Computed values

When AgGe2Te3 [C2/c] is calculated with r²SCAN, the E_form is -0.02 eV atom⁻¹.

When Mn3Fe [P63/mmc] is calculated with RPA@r2SCAN (remark: doubtful: it includes the strain energy of another functional's geometry), the E_form is 0.06 eV atom⁻¹.